Calculated properties

We ran r2SCAN meta-GGA on MoGa3 [C2/m] and found that its density of states at the Fermi energy is 0.029 per eV per atom.

When AsTeSe3 [P21/m] is calculated with r2SCAN+rVV10, the density of states at the Fermi energy is 0.20 per eV per atom.

When Zr5C4N [R-3m] is calculated with r2SCAN meta-GGA, the density of states at the Fermi energy is 0.16 per eV per atom.

When CaAu6Zn2 [P6/mmm] is calculated with r2SCAN meta-GGA, the density of states at the Fermi energy is 0.36 per eV per atom.

We ran r2SCAN meta-GGA on La3Ru2Ge7 [Cmmm] and found that its density of states at the Fermi energy is 0.41 per eV per atom.

When BiCu2O3 [C2/m] is calculated with r2SCAN+U, the density of states at the Fermi energy is 0.038 per eV per atom.

When CaAu3Ge [P4/nmm] is calculated with r2SCAN meta-GGA, the density of states at the Fermi energy is 0.41 per eV per atom.

When TmMn6Ge6 [P6/mmm] is calculated with r2SCAN meta-GGA, the density of states at the Fermi energy is 0.24 per eV per atom.